{"formula": "Sn3Te2Se", "sg": "No. 155", "xc": "HISS", "D(E) averaged from about 0.2 eV below to about 0.2 eV above EF [states/eV per atom]": 0.273}
{"formula": "Ni2PdSn", "sg": "No. 194", "xc": "HSEsol", "D(E) averaged from about 0.2 eV below to about 0.2 eV above EF [states/eV per atom]": 0.390}
{"formula": "SrAuAs", "sg": "No. 187", "xc": "r2SCAN meta-GGA", "D(E) averaged from about 0.2 eV below to about 0.2 eV above EF [states/eV per atom]": 0.058}
{"formula": "VSiSb", "sg": "No. 129", "xc": "mBEEF", "D(E) averaged from about 0.2 eV below to about 0.2 eV above EF [states/eV per atom]": 0.184}
{"formula": "Ir2NiAgAl4", "sg": "No. 65", "xc": "GGA-PBEsol", "D(E) averaged from about 0.2 eV below to about 0.2 eV above EF [states/eV per atom]": 0.317, "shear modulus (VRH average) [GPa]": 66.75, "aggregate Young's modulus Y (VRH) [GPa]": 178.2, "polycrystalline Poisson's ratio ν (Hill average)": 0.335, "longitudinal wave speed cL in a polycrystal [km s⁻¹]": 5.163, "polycrystalline transverse sound velocity [km s⁻¹]": 2.572}
{"formula": "HfTiSe4", "sg": "P2/m", "case": "at 2 GPa", "xc": "optB88-vdW", "D(E) averaged from about 0.2 eV below to about 0.2 eV above EF [states/eV per atom]": 0.233}
{"formula": "Hf3NbC2Si2", "sg": "P3m1", "xc": "SCAN+rVV10", "D(E) averaged from about 0.2 eV below to about 0.2 eV above EF [states/eV per atom]": 0.419}
{"formula": "MgAgSe2O6", "sg": "No. 12", "case": "+2.4% strain applied along the [100] axis", "xc": "HSE06 hybrid DFT", "D(E) averaged from about 0.2 eV below to about 0.2 eV above EF [states/eV per atom]": 0.161, "strain energy [meV/atom]": 0.754, "uniaxial stress (tension positive) [GPa]": 0.686}
{"formula": "BSe", "sg": "No. 194", "xc": "r²SCAN+rVV10", "D(E) averaged from about 0.2 eV below to about 0.2 eV above EF [states/eV per atom]": 0.174, "average vF [10⁵ m/s]": 11.20, "ΔE relative to R-3m [meV/atom]": 1274}
{"formula": "Ti2Ni", "sg": "No. 139", "xc": "r2SCAN meta-GGA", "D(E) averaged from about 0.2 eV below to about 0.2 eV above EF [states/eV per atom]": 0.703, "average vF [10⁵ m/s]": 3.709}
{"formula": "Sc2AuAl", "sg": "No. 123", "xc": "LAK", "D(E) averaged from about 0.2 eV below to about 0.2 eV above EF [states/eV per atom]": 0.496, "average vF [10⁵ m/s]": 4.689}
{"formula": "ZrZn2Ga", "sg": "No. 225", "xc": "r2SCAN meta-GGA", "D(E) averaged from about 0.2 eV below to about 0.2 eV above EF [states/eV per atom]": 0.524, "average vF [10⁵ m/s]": 6.868, "direction-averaged ωp [eV]": 6.818, "direction-averaged ρλ [10⁻¹⁶ Ω m²]": 8.047}
{"formula": "InGa2AlN2Sb2", "sg": "Pm", "xc": "r²SCAN+SOC", "D(E) averaged from about 0.2 eV below to about 0.2 eV above EF [states/eV per atom]": 0.275}
{"formula": "Ba2CuPtGe6", "sg": "No. 38", "xc": "OFR2", "D(E) averaged from about 0.2 eV below to about 0.2 eV above EF [states/eV per atom]": 0.326}
{"formula": "Sn2S2SeTe", "sg": "No. 156", "case": "+0.5% strain applied along the [1-100] axis", "xc": "LDA (VWN)", "D(E) averaged from about 0.2 eV below to about 0.2 eV above EF [states/eV per atom]": 0.232}
{"formula": "HfSeTe", "sg": "No. 12", "xc": "N12", "D(E) averaged from about 0.2 eV below to about 0.2 eV above EF [states/eV per atom]": 0.132}
{"formula": "Ni8Sn", "sg": "No. 139", "case": "biaxial ε∥ = +3%, (001) plane", "xc": "HSE03", "remark": "doubtful: the cell isn't fully relaxed", "D(E) averaged from about 0.2 eV below to about 0.2 eV above EF [states/eV per atom]": 0.340, "spin polarization near EF [%]": -23.03, "maximum site-projected spin moment [μB]": 0.864, "strain energy [meV/atom]": 5.444, "mean in-plane stress (negative in compression) [GPa]": 0.964}
{"formula": "Pt3S", "sg": "No. 63", "xc": "WC", "D(E) averaged from about 0.2 eV below to about 0.2 eV above EF [states/eV per atom]": 0.644}
{"formula": "V8Ir", "sg": "I4/mmm", "xc": "r²SCAN+SOC", "D(E) averaged from about 0.2 eV below to about 0.2 eV above EF [states/eV per atom]": 1.074}
{"formula": "VPdGeSi", "sg": "No. 31", "case": "using the HfPdGeSi cell parameters", "xc": "HISS", "D(E) averaged from about 0.2 eV below to about 0.2 eV above EF [states/eV per atom]": 0.256, "spin polarization near EF [%]": -83.33, "maximum site-projected spin moment [μB]": 2.552}
{"formula": "BaAg2As2", "sg": "No. 139", "case": "using the BaAg2Si2 cell parameters", "xc": "HSE06 hybrid DFT", "D(E) averaged from about 0.2 eV below to about 0.2 eV above EF [states/eV per atom]": 0.160}
{"formula": "HfMo5", "sg": "P4/mmm", "xc": "DFT-LDA", "D(E) averaged from about 0.2 eV below to about 0.2 eV above EF [states/eV per atom]": 0.537}
{"formula": "TiTaCo2Si2", "sg": "No. 38", "case": "biaxial ε∥ = -3.6%, (010) plane", "xc": "rev-vdW-DF2", "D(E) averaged from about 0.2 eV below to about 0.2 eV above EF [states/eV per atom]": 0.899, "strain energy [meV/atom]": 8.194, "mean in-plane stress (negative in compression) [GPa]": -0.718}
{"formula": "AgLaZnIn2", "sg": "No. 107", "xc": "vdW-DF3-opt1", "D(E) averaged from about 0.2 eV below to about 0.2 eV above EF [states/eV per atom]": 0.512}
{"formula": "LuIrCoIn", "sg": "No. 216", "xc": "OFR2", "D(E) averaged from about 0.2 eV below to about 0.2 eV above EF [states/eV per atom]": 0.429, "average vF [10⁵ m/s]": 2.919}
{"formula": "HfVWSi6", "sg": "No. 42", "xc": "GGA-PBEsol", "D(E) averaged from about 0.2 eV below to about 0.2 eV above EF [states/eV per atom]": 0.254, "shear modulus (VRH average) [GPa]": 136.7, "aggregate Young's modulus Y (VRH) [GPa]": 327.4, "polycrystalline Poisson's ratio ν (Hill average)": 0.197, "longitudinal wave speed cL in a polycrystal [km s⁻¹]": 6.851, "polycrystalline transverse sound velocity [km s⁻¹]": 4.208}
{"formula": "ScAgZnAl", "sg": "No. 216", "case": "biaxial ε∥ = +2%, (001) plane", "xc": "DFT-LDA", "remark": "doubtful: the average over energy may be far from the value at the Fermi level itself, and can even change the other way", "D(E) averaged from about 0.2 eV below to about 0.2 eV above EF [states/eV per atom]": 0.309}
{"formula": "HfZrIn", "sg": "No. 129", "xc": "LDA (VWN)", "D(E) averaged from about 0.2 eV below to about 0.2 eV above EF [states/eV per atom]": 0.932}
{"formula": "L21 FeCo2Ge", "case": "+1.6% strain applied along the [111] axis", "xc": "r2SCAN meta-GGA", "D(E) averaged from about 0.2 eV below to about 0.2 eV above EF [states/eV per atom]": 0.155, "average vF [10⁵ m/s]": 9.808, "spin polarization near EF [%]": 97.95, "maximum site-projected spin moment [μB]": 3.146, "strain energy [meV/atom]": 2.883, "uniaxial stress (tension positive) [GPa]": 4.882}
{"formula": "CuAuSn", "sg": "No. 139", "case": "+3% strain applied along the [110] axis", "xc": "optB88-vdW", "D(E) averaged from about 0.2 eV below to about 0.2 eV above EF [states/eV per atom]": 0.329, "strain energy [meV/atom]": 3.015, "uniaxial stress (tension positive) [GPa]": 1.490}
{"formula": "La2Ru4ZnSn3", "sg": "No. 115", "xc": "r²SCAN+SOC", "D(E) averaged from about 0.2 eV below to about 0.2 eV above EF [states/eV per atom]": 0.446}
{"formula": "LaYPtRh", "sg": "Amm2", "xc": "HSE06 hybrid DFT", "D(E) averaged from about 0.2 eV below to about 0.2 eV above EF [states/eV per atom]": 0.483, "average vF [10⁵ m/s]": 5.036}